ScPtCu (I4mm, No. 107), (100) surface, d_slab = 8.4 Å by DFT (LDA) (remark: doubtful: it includes the strain energy of another functional's geometry) -> surface energy per unit area 1.99 J/m^2
HfZr5N5 (C2/m), (100) surface, 14.5 Å film by DFT-HSE06 (remark: doubtful: it includes the strain energy of another functional's geometry) -> surface energy per unit area 2.98 J/m^2